We ran HSE06 on luzonite-type Ga0.75Al0.25As and found that its calculated band gap is 1.66 eV. As measured, Ga0.75Al0.25As (alloy, F-43m) has a band gap of 1.81 eV (film, 300 K, direct, reflectivity).
We ran HSE06 on Ce2AsI2 in P-3m1 and found that its calculated band gap is 0.00 eV.
When LiTl2AsF6 in Fm-3m is calculated with HSE06, the calculated band gap is 5.29 eV.
When MgFePdPt in F-43m is calculated with HSE06, the calculated band gap is 0.00 eV.
We ran HSE06 on TiVO3 in R-3 and found that its calculated band gap is 1.65 eV.
We ran r2SCAN on La6Si2N in P2_1/c and found that its calculated band gap is 0.00 eV.
When NiCr15O24 in R3 is calculated with HSE06, the calculated band gap is 0.00 eV.
We ran HSE06 on Ag7FeF12 in R-3 and found that its calculated band gap is 0.00 eV.